First-principles data

When SiSF2 (001) in Amm2, no. 38 is calculated with r2SCAN+rVV10, the surface energy is 0.17 J/m2.
We ran r2SCAN on the (013) surface of YSc4O6 in Cmcm and found that its surface energy is 1.13 J/m2.
When Ba2La5Cu10Au2 in R-3m, no. 166 is calculated with r2SCAN, the magnetic moment is 0.00 μB/atom.
We ran r2SCAN on CsSc4Fe2Te2 in P4/mmm, no. 123 (remark: the magnetic order is undecided) and found that its magnetic moment is 0.13 μB/atom.
We ran r2SCAN on La2Po2O in Ibam (remark: without spin-orbit coupling) and found that its calculated band gap is 0.46 eV.
We ran r2SCAN on the (111) surface of ScZr3O in Pm-3m and found that its surface energy is 1.57 J/m2.
We ran r2SCAN on SnSiO4 (110) in I41md, no. 109 and found that its ionization potential is 7.73 eV.
When Sr2Bi in P4/nmm is calculated with r2SCAN, the density is 5.43 g/cm³, the energy above competing phases is 55 meV/atom and the cohesive energy is 2.87 eV/atom. In the lab, Sr2Bi (La2Sb type, I4/mmm) shows a density of 5.75 g/cm³ (X-ray diffraction).